Simulation summary

intermetallic PtAgHg₃Cu₃ (space group Pmmm, no. 47) was studied in PBEsol (remark: doubtful: the cell and its end members may not have kept one structure), where its energy of mixing from PtHg4Cu3 and PtAg4Cu3 in the Pmmm structure equals -7.357 meV/atom.